Simulation summary

Q: What does r2SCAN+rVV10 give for ZnSnWSe5 (P-1)?
A: The density is 6.67 g/cm³, the energy above competing phases is 38 meV/atom, the cohesive energy is 3.95 eV/atom and the states at Fermi level is 0.13 per eV per atom.

Q: What does DFT-r2SCAN give for Mn2GaGe (I4/mmm)?
A: The magnetic moment is 0.00 μB per atom.

Task: estimate the HSE06+D3 result for SiO2(NO2)(NO3) (R-3m).
Answer: volume 12.8 Å³ per atom

Q: What does r2SCAN+rVV10 give for HfZrSnO6 (P-31c)?
A: The magnetic moment is 0.00 μB per atom.

Task: estimate the a test of r2SCAN+U's magnetic order (no splitting calculated) result for Ga4VO8 (C2/m) (remark: not an altermagnet).
Answer: mean altermagnetic splitting in HSE06 0.000 eV

Q: What does DFT-r2SCAN give for the (111) surface of Cr5Mn4FeH10 (P4/m)?
A: The surface energy is 1.51 J/m².

Q: What does DFT-r2SCAN give for Co3RhBi4 (P-3m1)?
A: The shear modulus is 40 GPa and the Young's modulus is 104 GPa.

Task: estimate the DFT-r2SCAN result for Ni4Si3 (Pnma) (spin-unpolarized).
Answer: density 6.62 g/cm³, cohesive energy 5.13 eV/atom and states at Fermi level 0.456 per eV per atom